We ran rSCAN on the (10-11) surface of calcium magnesium antimonide (CaMg2Sb2) (space group P-3m1, No. 164) (film thickness 7.1 Å) and found that its electron affinity is 3.8 eV. When a 2D form of ScSb3Se2Te4 is calculated with HSE06 (remark: doubtful), the electron affinity is 3.9 eV. When the (11-20) surface of rhombohedral Al4C3 (space group R-3m) (5.0 Å film) is calculated with PBEsol, the electron affinity is 4.5 eV. When the (010) surface of Sb4Te5Se (space group Cm) (4.2 Å film) is calculated with LDA, the electron affinity is 3.7 eV. When the (11-20) surface of tin silicide (SnSi2) (space group P3m1, No. 156) (8.2 Å thick hydrogen-passivated film) is calculated with PBEsol, the electron affinity is 3.5 eV. We ran HSE06@PBE on the (100) surface of tetragonal ZrO2 (film thickness 5.4 Å) and found that its electron affinity is 1.5 eV. When ZrO2 (phase not stated) is measured, the electron affinity is 2.07 eV. We ran PBE on the (11-20) surface of InAlAsP (space group P3m1) (6.2 Å film) and found that its electron affinity is 4.3 eV. When the (010) surface of gold copper indium oxide (AuCuIn2O4) (space group C2/m, No. 12) (film thickness 5.0 Å) is calculated with PBEsol, the electron affinity is 4.4 eV. When the (100) surface of strontium zirconium titanium oxide (Sr2ZrTiO6) (space group I4/m, No. 87) (film thickness 11.2 Å) is calculated with PBE, the electron affinity is 3.1 eV. We ran rVV10 on a sheet of SnBiSbTe4 (space group C2/m) (2 layers) and found that its electron affinity is 4.6 eV. We ran PBEsol on the (0001) surface of 4H-Ge (space group P63/mmc) (13.1 Å film, hydrogen-capped) and found that its electron affinity is 4.1 eV. When the (10-10) surface of Ga2AlIn3P3As3 (space group P31m, No. 157) (film thickness 18.5 Å) is calculated with PBE+D3(BJ), the electron affinity is 3.9 eV.